1. zero-bias MIM junction of FE Hf₀.₅Zr₀.₅O₂(001) (Pca2_1) with W(110) on both sides, 8 cation planes thick, ordered alloy, bcc W strained to fit the film, abrupt single-domain model, polarization counted from cubic fluorite, with 1/2 H added for each outermost cation at its top interface, polarized away from the top interface, planes counted from the interface that the polarization points away from: r²SCAN+rVV10 (remark: not checked against measurements) mean cation Bader charge in cation plane 7 2.66 e, mean cation Bader charge in cation plane 8 2.29 e
2. (001)-oriented polar orthorhombic Hf₀.₅Zr₀.₅O₂ (space group Pca2_1) between short-circuited titanium-terminated TiN(111) electrodes, 8 cation planes thick, ordered alloy, rock-salt TiN strained to fit the film, abrupt single-domain model, polarization counted from cubic fluorite, polarized from bottom to top, with one O vacancy between cation planes 1 and 2 from the bottom, on a site that is fourfold in the bulk, one per 79 Å², neutral cell, planes counted from the interface that the polarization points away from: r²SCAN+rVV10 (remark: not checked against measurements; the film became distorted at an interface) mean cation Bader charge in cation plane 7 2.54 e, mean cation Bader charge in cation plane 8 1.96 e